First-principles data

formula & symmetry & system & functional & remark & result \\
\hline
Te$_{2}$As$_{2}$S & - & Sb on the Te site (Sb$_{Te}$) (site 1 of 2) in a sheet, site fraction 1/12 & hybrid DFT (HSE06) & doubtful & theoretical occupied-unoccupied gap 0.000 eV \\
rock-salt indium(III) phosphide & Fm-3m & Pd on the In site (Pd$_{In}$), site fraction 1/16 & DFT (PBEsol) & - & N(E) within ~0.4 eV of E$_{F}$ 0.456 states/eV per atom \\